gaseous Ge(hmds)(OH), name: (bis(trimethylsilyl)amido)(hydroxo)germanium by ωB97X-D3(BJ) -> Ge-N distance 1.838 Å, Ge-O distance 1.809 Å, N-Ge-O angle 98 degrees